YTi2Ru3 in P4/mmm, (110) surface, 8.8 Å film by BLYP (remark: doubtful: it includes the strain energy of another functional's geometry) → surface energy 1.51 J/m2